Si4O5N2 glass, reaction Si-O + HBr → Si-Br + H-O of one molecule with one Si-O bond, with the unreacted molecule next to a single site chosen for low TS energy (bond length 1.62 Å, attacked Si bound to 2 O and 2 N, leaving O bound to 2 Si at 132° to the bond) by r2SCAN+rVV10 (remark: a learned potential made the glass) => Bader atomic charge Q of the attacked silicon centre 3.18 e, net Bader charge on the departing O -1.63 e, AIM charge on the bromine atom from the reactant molecule -0.20 e, net atomic charge of the transferred H from Bader analysis 0.22 e
carbon-doped oxide (SiCOH) with one CH3 for every three Si (amorphous Si30C10O55H30 model), reaction Si-O + CH3OH → Si-OCH3 + H-O of one molecule with one Si-O bond, unreacted molecule beside one Si–O bond (1.63 Å, chosen for a low saddle-point energy), Si under attack 4-fold coordinated by O, leaving O 2-fold by Si at 126° to the bond by r2SCAN+rVV10 (remark: the glass is a bond-switching model) => Bader atomic charge Q of the attacked silicon centre 3.26 e, net Bader charge on the departing O -1.63 e, AIM charge on the oxygen atom from the reactant molecule -1.20 e, net atomic charge of the transferred H from Bader analysis 0.63 e
porous low-k organosilicate glass (SiCOH) with two methyl groups per three Si atoms (simulated as Si27C18O45H54), reaction Si-CH3 + CH3OH → Si-OCH3 + CH4 of one molecule with one Si-CH3 bond, one representative 1.84 Å Si–C bond, first shell of attacked Si: 3 O + 1 C, of leaving C: 3 H + 1 Si at 111°, 111° and 111° from the bond, values for the reacted structure by r2SCAN+rVV10 (remark: the glass is a bond-switching model) => Bader atomic charge Q of the attacked silicon centre 3.26 e, AIM charge on the oxygen atom from the reactant molecule -1.39 e
Zn2SiO4 glass, reaction Si-O + NH3 → Si-NH2 + H-O of one molecule with one Si-O bond, clean amorphous host at a representative Si–O bond (1.64 Å), attacked Si environment 4 O, leaving O environment 1 Si + 2 Zn at 121° and 125° to the bond by r2SCAN+rVV10 (remark: a learned potential made the glass) => Bader atomic charge Q of the attacked silicon centre 3.22 e, net Bader charge on the departing O -1.47 e